{"formula": "cubic Ga₂RhRu", "sg": "Fm3̄m", "case": "(111) surface plane, terminated by half a layer of Rh, with Ga beneath", "xc": "r2SCAN", "mean tensile surface stress (τ11 + τ22)/2 [N/m]": 2.5}
{"formula": "Fe2Co3Ni2", "sg": "C2/m", "case": "(112) surface, ending in Fe2Co3Ni2 over Fe2Co3Ni2", "xc": "r2SCAN", "mean tensile surface stress (τ11 + τ22)/2 [N/m]": 2.1}
{"formula": "Ca2LaAg2Al7", "sg": "R-3m", "case": "(01-12) surface, ending in AgAl2 over Ca", "xc": "r2SCAN", "mean tensile surface stress (τ11 + τ22)/2 [N/m]": 1.2}
{"formula": "monoclinic GaPt₂Sn", "sg": "P2₁/m", "case": "(011) surface plane, Sn-terminated, with Pt beneath", "xc": "r2SCAN", "mean tensile surface stress (τ11 + τ22)/2 [N/m]": 2.3}
{"formula": "LaFe2Al8", "sg": "Pbam", "case": "(010) surface, ending in Al over LaAl, Al, Al, Al, Fe, Fe, Al and 3 Al", "xc": "r2SCAN", "mean tensile surface stress (τ11 + τ22)/2 [N/m]": 0.6}
{"formula": "orthorhombic CsSmTe₃Zn", "sg": "Cmcm", "case": "(011) surface plane, Zn-terminated, with 2 Te beneath", "xc": "r2SCAN+rVV10", "remark": "4f levels left out", "mean tensile surface stress (τ11 + τ22)/2 [N/m]": 0.2}
{"formula": "SmIrSb", "sg": "Pnma", "case": "(001) surface, ending in IrSb over Sm", "xc": "r2SCAN", "mean tensile surface stress (τ11 + τ22)/2 [N/m]": 1.8}
{"formula": "monoclinic Ge₂Ir", "sg": "C2/m", "case": "(201̄) surface plane, Ge-terminated, with Ge and Ir beneath", "xc": "r2SCAN", "mean tensile surface stress (τ11 + τ22)/2 [N/m]": 1.3}
{"formula": "3R-calcium disilicide", "case": "(101̄1) surface plane, Si-terminated, with Ca beneath", "xc": "r2SCAN", "mean tensile surface stress (τ11 + τ22)/2 [N/m]": 0.5}
{"formula": "BaSn2", "sg": "P-3m1", "case": "(0001) surface, ending in half a plane of Ba over Sn", "xc": "r2SCAN", "mean tensile surface stress (τ11 + τ22)/2 [N/m]": 0.2}
{"formula": "monoclinic Bi₃ScSe₆", "sg": "P2₁/m", "case": "(001) surface plane, Se-terminated, with Se, Bi and Bi beneath", "xc": "r2SCAN+rVV10", "mean tensile surface stress (τ11 + τ22)/2 [N/m]": 0.1}
{"formula": "cubic AsGa₄Sb₃", "sg": "P4̄3m", "case": "(100) surface plane, terminated by half a layer of Sb, with 2 Ga beneath", "xc": "r2SCAN+rVV10", "mean tensile surface stress (τ11 + τ22)/2 [N/m]": 1.3}
{"formula": "6H-perovskite Ba₃Ir₂O₉Y", "case": "(0001) surface plane, terminated by half a layer of Y, with BaO₃ beneath", "xc": "r2SCAN", "mean tensile surface stress (τ11 + τ22)/2 [N/m]": 0.0}
{"formula": "hexagonal Hf₃NiSb₂Ti₃", "sg": "P6̄2m", "case": "(101̄0) surface plane, Hf-terminated, with Sb beneath", "xc": "r2SCAN", "mean tensile surface stress (τ11 + τ22)/2 [N/m]": 0.3}
{"formula": "perovskite-type BRh₃Sm", "case": "(111) surface plane, terminated by half a layer of B, with SmRh₃ beneath", "xc": "r2SCAN", "mean tensile surface stress (τ11 + τ22)/2 [N/m]": 2.0}
{"formula": "monoclinic AsBiTe₃", "sg": "P2₁/m", "case": "(101̄) surface plane, terminated by 2 Te, with As beneath", "xc": "r2SCAN+rVV10", "mean tensile surface stress (τ11 + τ22)/2 [N/m]": 0.1}